Simulation summary

KIBrF (R3m, rhombohedral); r2SCAN+rVV10; hull distance: 59 meV atom⁻¹; cohesive energy: 2.67 eV per atom; volumetric mass density: 3.42 g cm⁻³; ΔEf with SOC: -1.489 eV per atom